r2SCAN meta-GGA predicts that Nb5MoC6 in P-62m, #189 has an aggregate shear-wave velocity V_S of 3.891 km/s and a θ_D from elastic constants of 577.1 K.

r2SCAN meta-GGA predicts that a neutral Pd vacancy (12-fold site) in Pd4Sn in Fdd2 (30-atom cell, Pd-rich) has a defect formation enthalpy ΔH_f of 0.85 eV.

DFT (PBEsol) gives K2CdGeSe4 in I-4, #82 a mean atomic volume of 30.0 Å^3/atom.

optB88-vdW predicts that a film, in (001) orientation, of LaPtGa2 (~9 Å thick, indexed on the ordered crystal's axes, outermost Ga replaced by In) has a work function φ of 4.32 eV.

r2SCAN meta-GGA gives CsKNaI3 in C2/m, #12 an enthalpy of formation of -1.74 eV per atom.

HSE06 hybrid DFT gives Mn4AlFeCo2C8 in C2, #5 (remark: doubtful) a largest on-site spin moment of 3.237 Bohr magnetons and a mixing energy relative to Mn2FeCoC4 and Mn2AlCoC4 in the I-4 structure of 15.77 meV atom⁻¹.

r²SCAN+SOC predicts that the La_Ca defect in CaNbPd6 in P4/mmm, #123 (site fraction 1/4) has a density of states within about 0.4 eV of the Fermi energy of 0.246 states/eV per atom.

r2SCAN meta-GGA gives a (010) slab of ordered Ta0.25Nb0.75As0.5P0.5 in Cm, #8 (5.1 Å thick) a work function φ of 4.46 eV.